{"compound": "InGaZnO₄ with an amorphous structure", "system": "O atom (neighbours Ga at 1.86 Å (which has 4 O), Zn at 1.95 Å (4 O), In at 2.13 Å (6 O); 1.99 Å from the defect) at an O vacancy (charge +2; the missing O was bonded to 2 Ga and 1 Zn; nearest metals Ga at 2.1 Å, Zn at 2.2 Å, Ga at 2.6 Å, Zn at 3.0 Å and In at 3.2 Å), broadening of 1 eV, energy axis shifted so the ZnO peak matches experiment", "method": "r²SCAN with half a core hole", "remark": "not checked against measurements; a learned potential made the glass", "cross section at the 1st of 4 maxima in the O K-edge NEXAFS spectrum [Mb]": 0.96, "absolute height of the 2nd of 4 peaks in the oxygen K-edge absorption spectrum [Mb]": 1.12, "absolute height of the 3rd of 4 oxygen K-edge absorption peaks [Mb]": 0.73, "photoabsorption cross-section σ at O K-edge peak 4 of 4 [Mb]": 0.58}